Simulation summary

Task: estimate the r²SCAN ΔSCF on r²SCAN+rVV10 geometries result for an N atom (in C4H12N2Si; bonded to 2 C and Si; accepting an H bond from N; one of 2 alike) of the adsorbed product of the step N-SiH(NMe2)2* + H → N-Si(NMe2)2* + H2 (earlier: SiH(NMe2)3 binds at N-H and loses NMe2 as HNMe2) on β-Si3N4 (0001) facet functionalized with NH2 at 6.0/nm² and NH at 6.0/nm² (surface concentration Γ = 0.67 nm⁻²) (remark: its lab check passed, but had no case like this; the product may have lower forms).
Answer: N 1s core ionization energy (relative to the vacuum level of the surface with no adsorbate, calibrated using one experimental peak) 402.69 eV, N 1s chemical shift referenced to the substrate's own N 1s line 2.27 eV, initial-state N 1s chemical shift referenced to the substrate signal 1.61 eV and final-state contribution to the N 1s core-level shift relative to the substrate peak 0.66 eV